First-principles data

DFT (r2SCAN) predicts that Mo$_2$N/c-BN(110) has a specific interface energy γ$_i$ of 3.33 J m⁻². DFT (r2SCAN) predicts that Au$_5$Sn/ZnO(0001) has a specific interface energy γ$_i$ of 0.54 J m⁻². DFT (r2SCAN) predicts that VRh/4H-SiC(0001) has a specific interface energy γ$_i$ of 0.51 J m⁻². DFT (r2SCAN) gives Ca$_5$Au$_2$/InAs(100) a specific interface energy γ$_i$ of -1.85 J m⁻². DFT (r2SCAN) gives ZrRh$_3$/Ge(100) a specific interface energy γ$_i$ of 0.15 J m⁻². DFT (r2SCAN) gives Li/ZnSe(110) a specific interface energy γ$_i$ of -4.62 J m⁻². DFT (r2SCAN) predicts that Pt$_2$Te$_3$/c-BN(110) has a specific interface energy γ$_i$ of 3.00 J m⁻². DFT (r2SCAN) gives PdGe/Ge(110) a specific interface energy γ$_i$ of 0.92 J m⁻². DFT (r2SCAN) predicts that NiGe/InGaP$_2$(110) has a specific interface energy γ$_i$ of 1.01 J m⁻². DFT (r2SCAN) gives ErAs/AlP(001) a specific interface energy γ$_i$ of 1.12 J m⁻². DFT (r2SCAN) gives Ba/H-terminated diamond(110) a specific interface energy γ$_i$ of -0.53 J m⁻². DFT (r2SCAN) predicts that Ru$_2$Si/Si(100), with In segregated at the interface has a specific interface energy γ$_i$ of -0.08 J m⁻². DFT (r2SCAN) predicts that NiSi on Si(110), with segregated Ga has a specific interface energy γ$_i$ of 1.23 J m⁻². DFT (r2SCAN) predicts that Y$_5$Si$_3$/ZnO(0001) has a specific interface energy γ$_i$ of -4.50 J m⁻². DFT (r2SCAN) predicts that Ta$_3$Sn/α-Ga$_2$O$_3$(11$\bar{2}$0) has a specific interface energy γ$_i$ of -2.29 J m⁻². DFT (r2SCAN) predicts that TaIr$_3$/3C-SiC(100) has a specific interface energy γ$_i$ of 1.89 J m⁻². DFT (r2SCAN) predicts that Zr$_2$Si/Si(111), with Sn segregated at the interface has a specific interface energy γ$_i$ of 0.77 J m⁻². DFT (r2SCAN) predicts that Pd/GaSb(110) has a specific interface energy γ$_i$ of -2.07 J m⁻². DFT (r2SCAN) gives NbSi$_2$/AlGaN$_2$(0001) a specific interface energy γ$_i$ of 2.16 J m⁻². DFT (r2SCAN) predicts that Pt$_3$Zn/GaSb(100) has a specific interface energy γ$_i$ of -0.05 J m⁻². DFT (r2SCAN) predicts that ScSi/GaSb(100) has a specific interface energy γ$_i$ of -0.19 J m⁻². DFT (r2SCAN) predicts that NbSi2 on GaN(0001) has a specific interface energy γ$_i$ of 1.45 J m⁻². DFT (r2SCAN) predicts that YCu5 on InAlAs2(001) has a specific interface energy γ$_i$ of 0.13 J m⁻². DFT (r2SCAN) gives ScB$_2$/3C-SiC(100) a specific interface energy γ$_i$ of 2.41 J m⁻². DFT (r2SCAN) gives Rh$_2$Sn/SiGe(100) a specific interface energy γ$_i$ of -0.24 J m⁻². DFT (r2SCAN) gives W/AlP(110) a specific interface energy γ$_i$ of 2.00 J m⁻². DFT (r2SCAN) predicts that IrO2 on AlP(110) has a specific interface energy γ$_i$ of -5.69 J m⁻². DFT (r2SCAN) predicts that Ca$_5$Si$_3$/Si(100), with N segregated at the interface has a specific interface energy γ$_i$ of -0.24 J m⁻². DFT (r2SCAN) predicts that Ni$_3$Si/H-terminated diamond(110) has a specific interface energy γ$_i$ of 1.11 J m⁻². DFT (r2SCAN) gives VRh/ZnTe(001) a specific interface energy γ$_i$ of 0.94 J m⁻². DFT (r2SCAN) predicts that MgEr/InAlP$_2$(110) has a specific interface energy γ$_i$ of -1.60 J m⁻². DFT (r2SCAN) gives Fe$_3$Si/c-BN(110) a specific interface energy γ$_i$ of 4.08 J m⁻².